First-principles data

Formula  Space group  Method  Result
Ba$_{6}$Sr$_{4}$Mg$_{2}$Ga$_{2}$OsTa$_{2}$W$_{3}$O$_{30}$  Immm  r2SCAN+U  optical dielectric constant 5.79; min. optical phonon freq. 38 1/cm; highest optical phonon frequency for q → 0 including the nonanalytic term 836 1/cm; highest principal index of refraction 2.47; largest principal value of Z*(W) 13.01 e
BaTiO(BO$_{3}$)F  P6$_{3}$  r2SCAN meta-GGA  optical dielectric constant 3.39; frequency of the lowest-lying optic mode at the zone centre 75 1/cm; highest optical phonon frequency for q → 0 including the nonanalytic term 1347 1/cm; frequency of the softest polar mode 107 1/cm; static birefringence Δn(0) 0.52
La$_{2}$TiNbO$_{3}$N$_{3}$  R3  r2SCAN meta-GGA  optical dielectric constant 8.61; frequency of the lowest-lying optic mode at the zone centre -45 1/cm; highest optical phonon frequency for q → 0 including the nonanalytic term 928 1/cm
Y$_{2}$Be$_{2}$SiO$_{7}$  P$\bar{4}$2$_{1}$m  r2SCAN meta-GGA  optical dielectric constant 3.39; frequency of the lowest-lying optic mode at the zone centre 115 1/cm; highest optical phonon frequency for q → 0 including the nonanalytic term 1101 1/cm; mean infrared-active phonon frequency 264 1/cm